First-principles data

r2SCAN meta-GGA gives YbBO3 (R-3c) (at 600 K) an a-axis lattice thermal conductivity of 2.8 W m⁻¹ K⁻¹, a lattice thermal conductivity along the b axis of 2.8 W m⁻¹ K⁻¹ and a lattice thermal conductivity along the c axis of 3.1 W m⁻¹ K⁻¹.